When a neutral missing tellurium atom (V_Te) in Na2SiTeO6 (R3, #146) (cell size N_atoms = 40) is calculated with DFT-r2SCAN, the highest spin moment of any atom is 0.726 μ_B.

We ran r²SCAN+D3(BJ) on a neutral Ca interstitial in CaY2Se4 (P2/m) (28-atom cell) and found that its highest spin moment of any atom is 0.000 μ_B.

We ran DFT-r2SCAN on an arsenic atom occupying a sulfur lattice site (As_S) (next to 2 Au) in LaAuS2 (Pc, #7) (on 1 of 16 sublattice sites) (remark: doubtful: the result may have an error that comes from the set-up or the analysis) and found that its highest spin moment of any atom is 0.263 μ_B.

We ran DFT-PBEsol on P substituting for O (4-fold site) in RbCrS2O8 (P-3) (1 in 24) and found that its highest spin moment of any atom is 2.494 μ_B.

When a rhenium atom occupying a copper lattice site (Re_Cu) in triclinic CuWO4 (P-1, #2) (on 1 of 4 sublattice sites) is calculated with DFT-r2SCAN (remark: not the ground state; doubtful: two programs disagree under PBEsol), the highest spin moment of any atom is 1.599 μ_B.

We ran revTPSS on KMnSbCl6 (P312, #149) and found that its highest spin moment of any atom is 4.499 μ_B.

When jimboite (Mn3B2O6) is calculated with vdW-DF2 (remark: not the ground state), the highest spin moment of any atom is 4.506 μ_B.

When a thin (001)-oriented layer of NdTeCl (thickness ~8 Å, S replacing the outermost Te atoms) is calculated with PBEsol+SOC, the highest spin moment of any atom is 3.008 μ_B and the maximum absolute local orbital moment is 1.904 μ_B.

When M-type GdTaO4 (C2/c) is calculated with DFT-r2SCAN, the highest spin moment of any atom is 6.931 μ_B.

When CoB2SnO6 (R-3, #148) is calculated with mBEEF, the highest spin moment of any atom is 2.714 μ_B.

When a (010)-oriented surface of Ba2RuO2Se2 (C2/m, #12) (slab thickness = 8.0 Å) is calculated with DFT-HSE06, the highest spin moment of any atom is 1.356 μ_B.

When a thin (10-10)-oriented layer of Zr6PdSe2 (about 13 Å thick, orientation given in the ordered crystal's axes, with titanium in place of the outermost zirconium) is calculated with HISS, the highest spin moment of any atom is 1.538 μ_B.